r2SCAN+rVV10 gives CaPaTaS6 [P-31c, #163] a mn* parallel to the (001) plane of 5.9 m0 and an electron effective mass along c of 6.5 m0.

r2SCAN shifted to the HSE06 gap predicts that BeSO4 [I-4] has an optical absorption edge at 1 μm⁻¹ (direct transitions only) of 10.14 eV, a theoretical absorption onset energy minus bandgap of 1.00 eV, an optical absorption edge at 10 μm⁻¹ (direct transitions only) of 10.68 eV, a direct contribution to the absorption coefficient at 589 nm of 0.00 per μm and an ideal solar conversion efficiency of a 0.5 micron thick PV cell without phonon-assisted absorption of 0.0 %.